First-principles data

crystal; space group; system; theory; remark; surface energy [J/m²]; measured
C-type Sc2O3; -; (111) facet; DFT-r2SCAN; -; 1.14; -
HfCo2; #194; (11-23) facet; DFT-r2SCAN; -; 2.52; -
HfTiSi4; #38; (115) facet; DFT-r2SCAN; -; 1.74; -
BaPdGa6; #123; (102) facet; r2SCAN+rVV10; -; 1.07; -
hcp Ag; P63/mmc; (10-10) surface; DFT-r2SCAN; -; 0.95; Ag (Fm-3m): mean surface energy = 1.14 J/m²
Ba9Pd6O2; #148; (3-1-21) facet; DFT-r2SCAN; -; 0.47; -
MnGa3Nb12O35F; #1; (001) facet; DFT-r2SCAN; may be polar; 0.79; -
SrAcAlTiO6; #131; (102) facet; DFT-r2SCAN; -; 1.50; -
TaHg2Ga; #123; (100) facet; DFT-r2SCAN; -; 0.68; -
Ag2BeSiTe4; I-4; (102) surface; DFT-r2SCAN; -; 0.37; -
MoB2; #166; (10-11) facet; DFT-r2SCAN; -; 2.55; -
BaTiN2; #61; (001) facet; DFT-r2SCAN; -; 1.30; -